Calculated properties

When aqueous-phase [Si(C6H5O3)(OH)4]− (trigonal bipyramidal, singlet, ligand bound by 1 phenolic O; ligand, in any protonation state: maltolate) is calculated with ωB97M-V/SMD//B3LYP-D4 with no outer waters, the Wiberg bond order from Si to the ligand's phenolic O is 0.47, the smallest Si–O(hydroxide) Wiberg bond index (WBI) is 0.57 and the highest WBI among the Si–OH bonds is 0.70.

We ran ωB97M-V/SMD//B3LYP-D4 with no outer waters on aqueous [Si(C9H6NO)(OH)3] (trigonal bipyramidal, singlet, ligand bound by 1 phenolic O and 1 ring N; ligand, in any protonation state: 8-hydroxyquinolinate) and found that its Wiberg bond order from Si to the ligand's phenolic O is 0.59, its Si–N(ring) WBI is 0.38, its smallest Si–O(hydroxide) Wiberg bond index (WBI) is 0.65 and its highest WBI among the Si–OH bonds is 0.71.